Computed values

Within PBEsol on HSE06 bands + spin-orbit coupling, AlB2N3 (space group I-4m2, no. 119) (1.5 GPa) is found to have a directionally averaged electron mobility at 300 K of 585.5 cm² V⁻¹ s⁻¹, a 300 K electron mobility parallel to the basal plane of 536.2 cm² V⁻¹ s⁻¹, a c-axis electron mobility at 300 K of 684.0 cm² V⁻¹ s⁻¹, a hole mobility at 300 K averaged over x, y and z of 87.45 cm² V⁻¹ s⁻¹, a basal-plane hole mobility at 300 K of 93.71 cm² V⁻¹ s⁻¹ and a c-axis hole mobility at 300 K of 74.92 cm² V⁻¹ s⁻¹.